According to PET-MAD-S 1.6 (machine-learned potential), monoclinic InGa₂AlN₂As₂ (space group Pm) (same cell size and shape as InGa₂AlN₂P₂) (remark: without LO-TO splitting) has a maximum zone-center phonon frequency (no LO-TO splitting) of 576 cm^-1.